Simulation summary

* kotulskite (PdTe) (P63/mmc, No. 194), applied [1-100]–[0001] shear of +2.25%: r2SCAN mean density of states in a window of roughly ±0.2 eV centred on E_F 0.475 states/eV per atom, mean magnitude of the group velocity on the Fermi surface 5.931 10⁵ m/s, E_strain 0.414 meV per atom, σ_shear 0.361 GPa
* C5H5NTe3 (P-1): HSE06+D3(BJ) theoretical VBM–CBM gap 0.77 eV
* Rh4CoSi2 (R-3m, No. 166), 120° spin-spiral state: HSE06 maximum site-projected spin moment 2.223 μ_B
* Sn2Pb3STe4 (C2/m, No. 12): vdW-DF-C09 theoretical minimum direct band gap 0.409 eV
* MoPd8 (I4/mmm, No. 139), (001) plane strained biaxially by +1.5%: PBEsol cell volume per atom 14.7 Å³ per atom
* PuPd2Si2 (I4/mmm), +2.4% biaxial strain in the (110) plane, other dimensions held: HSE06 magnetization M 0.00 μB/atom
* ZrMnCoSn (F-43m, No. 216): PET-OMat-S (machine-learned potential) minimum optical phonon frequency ω_min at the Γ point (imaginary modes negative) 188.2 1/cm
* In4Ga2AlP7 (R3m, No. 160): r2SCAN cell volume per atom 23.4 Å³ per atom
* FeCo4In5 (P4/mmm), +1.6% uniaxial strain along [110], other dimensions held: PBEsol+DMFT long-time d-shell moment in the paramagnet (maximum over sites) 1.857 μ_B, max. instantaneous d moment 2.307 μ_B
* BaSrMg2Si2 (P4mm, No. 99), -1.2% [100] uniaxial strain: SCAN mean density of states in a window of roughly ±0.2 eV centred on E_F 0.068 states/eV per atom
* WRh2Al (P4/mmm, No. 123): mTASK mean density of states in a window of roughly ±0.2 eV centred on E_F 0.243 states/eV per atom, mean magnitude of the group velocity on the Fermi surface 7.430 10⁵ m/s
* CrV2MoO6 (R3, No. 146), (0001) plane strained biaxially by -0.8%: r2SCAN (remark: doubtful) mean density of states in a window of roughly ±0.2 eV centred on E_F 0.637 states/eV per atom, spin polarization near E_F -23.52 %, maximum site-projected spin moment 2.640 μ_B
* BaCuAg2In (I4mm, No. 107), +3% strain along [001], no Poisson relaxation: PBEsol mean density of states in a window of roughly ±0.2 eV centred on E_F 0.515 states/eV per atom, E_strain 4.251 meV per atom, applied uniaxial stress (σ > 0 for tension) 1.972 GPa
* InMo (P4/nmm, No. 129): r2SCAN theoretical VBM–CBM gap 0.00 eV
* GaSF (P3m1, No. 156), at a pressure of 0.5 GPa: DD-r²SCANH theoretical minimum direct band gap 5.702 eV
* CrFe3 (R-3m): MACE-MPA-0 (machine-learned potential) bulk modulus B 163 GPa
* KNa2P (R3m): PBEsol elastic stiffness c44 4.84 GPa, Voigt-Reuss-Hill Poisson ratio ν_VRH 0.245, longitudinal sound velocity v_l (polycrystalline) 4.184 km s⁻¹, v_t (polycrystal) 2.431 km s⁻¹, Debye temperature derived from elastic moduli 259.3 K
* MgCdCo2Ni2In2 (P-4m2), at 4 GPa: PBEsol cell volume per atom 13.9 Å³ per atom
* ScCuSe2 (R-3m, No. 166): HSE06 bulk modulus B 55 GPa
* V3CrC4 (P4/mmm, No. 123): GFN1-xTB (tight binding) bulk modulus B 252 GPa
* In4GeSb2Se (I-42m): PBE0 theoretical minimum direct band gap 0.760 eV
* Ni3B2 (Immm, No. 71): PET-OMat-S (machine-learned potential) isotropic shear modulus μ (Hill approximation) 73.12 GPa, Young's modulus E in the Hill approximation 199.4 GPa, Voigt-Reuss-Hill Poisson ratio ν_VRH 0.364, longitudinal sound velocity v_l (polycrystalline) 6.675 km s⁻¹, v_t (polycrystal) 3.090 km s⁻¹, Debye temperature derived from elastic moduli 506.3 K
* CTe2 (Cmce): HISS theoretical minimum direct band gap 1.782 eV
* Sc2Zr3N4 (P-3m1, No. 164): HSE06 (remark: doubtful) mean density of states in a window of roughly ±0.2 eV centred on E_F 0.309 states/eV per atom